Calculated properties

Task: estimate the r2SCAN+rVV10 on rev-vdW-DF2 geometries result for an ordered monolayer of the thiol C12H23F3S (R-SH → RS* + ½ H2, R = 12,12,12-trifluorododecyl) on bare Co(0001) surface (4.76 × 10¹⁴ molecules/cm², 1 per cell) (remark: not checked against measurements; uncertain by about 0.2 μB).
Answer: adsorption-induced change in the spin magnetic moment of the ferromagnetic slab 0.0 μB per molecule